At the r²SCAN level, monoclinic ScCu2InO4 in C2/m (+1.5% uniaxial strain along [001]) shows an a-axis lattice constant of 11.62 Å, a b-axis lattice constant of 3.255 Å, a c of 5.764 Å, a mass density of 5.421 g/cm3, a ⟨dNN⟩ of 1.911 Å and a shortest center-to-vertex distance in the In coordination polyhedron of 2.176 Å.
According to SevenNet-l3i5 (machine-learned potential), PtPdSi in P-62m has a lowest zone-center optical phonon frequency (negative if imaginary) of 34.44 cm⁻¹.
At the HSE level, alpha-quartz silica (+3% uniaxial strain along [1-100], other dimensions held) shows a calculated Eg of 7.50 eV. In the lab, unstrained SiO2 (quartz, P3121) shows a band gap of 9.0 eV (approximate).
According to GGA-PBEsol, tetragonal ordered AlP0.5Sb0.5 in P-4m2 has a θD from the mean sound velocity of 365.7 K.
At the PET-MAD-S 1.6 (machine-learned potential) level, YSc4N5 in I4/m shows a lowest zone-center optical phonon frequency (negative if imaginary) of 205.4 cm⁻¹.
At the SevenNet-0+D3(BJ) (machine-learned potential) level, trigonal ordered K1.5Na0.5SeO4 in P-3m1 (on the lattice of K3NaS2O8) shows a stiffness matrix element C44 of 19.22 GPa, a Poisson's ratio (Voigt–Reuss–Hill average) of 0.297, a longitudinal wave velocity of the polycrystalline aggregate of 4.985 km s⁻¹, a speed of sound (shear waves, polycrystal) of 2.678 km s⁻¹ and a θD from the mean sound velocity of 364.2 K.
According to PBE+D3(BJ), tetragonal ordered AlP0.25As0.75 in I-42m has a mean atomic volume of 22.2 Å^3/atom.
At the vdW-DF2 level, Ag3SI in R32 shows an E_f of -0.34 eV per atom.